Simulation summary

Compound	Space group	Functional	Calculated least direct gap [eV]	Calculated band gap with spin-orbit coupling [eV]
ZnBeS2	#8	HSE06	4.41	4.08